pseudomorphic Nb/Ag(110), 3 monolayers / r²SCAN+rVV10 / work function: 3.65 eV / shortest distance between the first layer and substrate Ag atoms: 2.91 Å / net atomic charge from Bader analysis, per first-layer atom: 0.51 e / unsigned Hirshfeld spin moment per atom in the outermost layer: 0.37 Bohr magnetons / d-band center of the top layer relative to the Fermi level: 0.73 eV
amorphous SiO2 film surface with an areal OH density of 4.1/nm², reaction O-H* + AsH3 → O-AsH2* + H2, 1.45 nm² cell, gas at 10 Pa / transition-state theory on rev-vdW-DF2//r²SCAN+rVV10 (remark: this method missed its lab check on sticking probabilities; one patch of a glass that a learned potential made; the slab has a lower form; with estimated vibrations) / lg(r_net / s⁻¹) per site, competing pathways excluded, T = 150 °C: -24.2 / lg(r_net / s⁻¹) per site, competing pathways excluded, T = 250 °C: -19.3 / lg(r_net / s⁻¹) per site, competing pathways excluded, T = 350 °C: -15.9 / lg(r_net / s⁻¹) per site, competing pathways excluded, T = 450 °C: -13.5
(0001)-oriented α-Al2O3 with its surface hydroxylated to 15.3 bridging OH per nm², Al atom (bonded to 3 C, and to O of the surface) of intact adsorbed AlMe3, coverage 0.73 per nm² / PBEsol ΔSCF on r²SCAN+rVV10 geometries (remark: not checked against measurements) / Al 2p3/2 chemical shift referenced to Al bonded to 3 C in trimethylaluminum (TMA) vapor: -2.51 eV
Mo(110) slab with a p(2×1) array of O adatoms in threefold-coordinated hollows (½ monolayer), C atom (bonded to 2 H, C and Al; C-C 1.53 Å, C-Al 2.03 Å) of intact adsorbed AlEt3, coverage 0.89 per nm² / r²SCAN ΔSCF on r²SCAN+rVV10 geometries (remark: not checked against measurements; at best metastable, as a reacted form is lower) / core-level C 1s binding-energy shift (relative to C bonded to 2 H, C and Al in gaseous AlEt3, after adding the adsorbate-free surface's work function): -1.27 eV / initial-state part of the C 1s shift (relative to C bonded to 2 H, C and Al in gaseous AlEt3, after adding the adsorbate-free surface's work function): 1.41 eV / final-state (screening) part of the C 1s shift (relative to C bonded to 2 H, C and Al in gaseous AlEt3, after adding the adsorbate-free surface's work function): -2.68 eV
sphalerite-structure GaN:(Mg,Ta) with 33.3 at.% Mg and 16.7 at.% Ta relative to all cations, stress-free, one quasi-random Ga24Mg16Ta8N48 cell / r²SCAN+rVV10 / effective coordination number of Ga: 3.8 / average length of bonds to Ga: 1.950 Å / effective coordination number of Ta: 3.9 / average length of bonds to Ta: 1.940 Å / effective coordination number of Mg: 3.9 / average length of bonds to Mg: 2.065 Å
cubic yttrium oxide (space group Ia-3), Cl_i / r2SCAN (remark: a lower state may be missing; the guest may have taken a host atom's site) / number of unpaired electrons in the +1 charge state: 0.0 / number of unpaired electrons in the -1 charge state: 0.0
rhombohedral germanium telluride, Cu_Ge / r²SCAN+rVV10 with HSE06 band edges (remark: this method missed its lab check) / most positive stable charge state: 0.00 e / lowest stable net charge: -1 e
3C-silicon carbide (space group F-43m), N_C, charge +1, no free-carrier scattering / r²SCAN + T-matrix and Boltzmann transport (remark: this method missed its lab check on dopants that give free carriers; the defect's scattering is probably a little low; the change in the bonds probably reaches beyond the atoms calculated) / defect concentration for a 10% reduction in lattice thermal conductivity at 300 K: 2.8e+20 per cm³
amorphous 1:2:1 indium-gallium-zinc oxide, O atom (bonded to 1 In, 1 Ga and 2 Zn at 1.94 to 2.35 Å), defect-free, quenched sample 1 / LAK on r²SCAN geometries (remark: such values missed their lab check; a learned potential made the glass) / oxygen-17 quadrupolar coupling C_Q: -2.36 MHz
gaseous Ir(OMe)3⁻, doublet, anion of: trimethoxoiridium / ωB97X-D3(BJ) / zero-point energy EZP: 3.371 eV
amorphous Al2O3 with one added Pb atom, charge +1, Fermi level at mid-gap, mean over cells' lowest sites / r2SCAN (remark: not checked against measurements; a learned potential made the glass; the glass settled further in some cells) / E_sol (ref. bulk Pb): 2.62 eV / formation energy with μ_Pb set to the energy of an isolated Pb atom: -0.19 eV
amorphous Si3N4 with surface densities of 4.3 NH2 and 4.3 NH per nm², trimethoxy(propyl)silane adsorbed, 1.16 nm² cell / transition-state theory on r²SCAN+rVV10 (remark: not checked against measurements; one patch of a glass that a learned potential made; the slab has a lower form) / Arrhenius Ea for molecular desorption at 250 °C: 0.80 eV / log10 of the prefactor of molecular desorption in s⁻¹ at 250 °C: 19.6 / log10 of the molecular desorption rate constant in s⁻¹ at 150 °C: 10.0 / log10 of the molecular desorption rate constant in s⁻¹ at 250 °C: 11.8 / log10 of the molecular desorption rate constant in s⁻¹ at 350 °C: 13.1